Calculated properties

[SevenNet-0 (machine-learned potential)] Zn3Cu2Ni (P-3m1), neutral Cu on the Zn site (CuZn) (next to 7 Cu and 1 Ni), 36-atom supercell, referenced to the pure elements: formation energy = 0.26 eV
[PBEsol] Ba6AgN (R-3), neutral H interstitial, 32-atom cell, from the pure elements: formation energy = -0.73 eV
[LDA] HgPtCs2Br6 (I4/mmm), neutral Br-site vacancy (VBr) (next to 1 Hg), 30-atom supercell, referenced to the pure elements (remark: doubtful: it includes the strain energy of another functional's geometry): formation energy = 2.56 eV
[LAK] Al2ZnNi2 (P4/mbm), neutral Ni on the Zn site (NiZn), 30-atom supercell, referenced to the pure elements (remark: doubtful: it includes the strain energy of another functional's geometry): formation energy = -0.05 eV
[rVV10] Ga2Te2BrI (Cm), neutral He interstitial, 36-atom cell, from the pure elements: formation energy = 0.21 eV
[HSE06] Ba2GaAl4Si3 (P-4m2), neutral Ba vacancy, 30-atom cell, from the pure elements (remark: doubtful: it includes the strain energy of another functional's geometry): formation energy = 2.36 eV
[PET-OMAD-S (machine-learned potential)] LaAu2Ge2 (P4/nmm), neutral Ge vacancy (5-fold site), 30-atom cell, from the pure elements: formation energy = 1.28 eV
[PBEsol] Au2Cr (I4/mmm), neutral Au on the Cr site (AuCr), in the gold-rich limit, using a cell of 24 atoms: formation energy = 0.26 eV
[r2SCAN] AlInAu2Pd2Ti2 (P-4m2), neutral Au on the Ti site (AuTi) (8-fold site), 32-atom supercell, referenced to the pure elements: formation energy = 1.47 eV
[HSE06] TlCaSbCl6 (P312), neutral Cl-site vacancy (VCl), 27-atom supercell, referenced to the pure elements (remark: doubtful: it includes the strain energy of another functional's geometry): formation energy = 2.65 eV
[LDA] Hg3Cd4S6Se (R3m), neutral Hg-site vacancy (VHg) (next to 1 S and 3 Se), 42-atom supercell, referenced to the pure elements (remark: doubtful: it includes the strain energy of another functional's geometry): formation energy = 2.52 eV
[TPSS] Sn2CdMg3O8 (C2/m), neutral Mg-site vacancy (VMg) (4-fold site), 28-atom supercell, referenced to the pure elements (remark: doubtful: it includes the strain energy of another functional's geometry): formation energy = 8.22 eV